Computed values

InGaZnO4 quenched into the amorphous state at 3 K ps⁻¹, nearest metal to an H on metal at an O vacancy holding one H (charge +1); LAK on r2SCAN geometries (remark: such values missed their lab check; a learned potential made the glass; most sites include a lasting rearrangement of the glass); mean abs(C_Q) of ⁷¹Ga for 9 sites with Ga as that atom 16.6 MHz; magnitude of the weakest ⁷¹Ga NMR quadrupolar coupling C_Q among 9 such Ga sites 10.0 MHz; upper end of the range of unsigned ⁷¹Ga quadrupole couplings C_Q at 9 such gallium sites 21.7 MHz; site-to-site variation (1σ) in the magnitude of the ⁷¹Ga nuclear quadrupole coupling constant C_Q among 9 gallium sites 3.8 MHz
amorphous gallium zinc oxide with an atomic Ga:Zn ratio of 5:1, metal with a share of the trapped electrons at an O vacancy holding one H (charge -1; with two electrons trapped on metals); HSE06 on r2SCAN geometries (remark: such values missed their lab check; a learned potential made the glass; most sites are probably less stable than at charge +1); mean abs(C_Q) of ⁷¹Ga for 12 sites with Ga as that atom 26.6 MHz; magnitude of the weakest ⁷¹Ga NMR quadrupolar coupling C_Q among 12 such Ga sites 13.3 MHz; upper end of the range of unsigned ⁷¹Ga quadrupole couplings C_Q at 12 such gallium sites 38.7 MHz; site-to-site variation (1σ) in the magnitude of the ⁷¹Ga nuclear quadrupole coupling constant C_Q among 12 gallium sites 7.2 MHz; size of the quadrupole coupling C_Q of ⁷¹Ga (mean over the 6 sites where it's bonded to 3 O) 31.6 MHz; size of the quadrupole coupling C_Q of ⁷¹Ga (mean over the 4 sites where it's bonded to 3 O and 1 H) 24.8 MHz
amorphous Ga2O3, metal atom (of those within 4 Å) whose 1s level changes most at interstitial H (charge +1); r2SCAN (remark: such values missed their lab check; a learned potential made the glass; some sites include a lasting rearrangement of the glass); mean abs(C_Q) of ⁷¹Ga for 16 sites with Ga as that atom 16.7 MHz; magnitude of the weakest ⁷¹Ga NMR quadrupolar coupling C_Q among 16 such Ga sites 7.9 MHz; upper end of the range of unsigned ⁷¹Ga quadrupole couplings C_Q at 16 such gallium sites 24.3 MHz; site-to-site variation (1σ) in the magnitude of the ⁷¹Ga nuclear quadrupole coupling constant C_Q among 16 gallium sites 5.7 MHz; size of the quadrupole coupling C_Q of ⁷¹Ga (mean over the 5 sites where it's bonded to 4 O) 19.9 MHz; size of the quadrupole coupling C_Q of ⁷¹Ga (mean over the 10 sites where it's bonded to 5 O) 15.6 MHz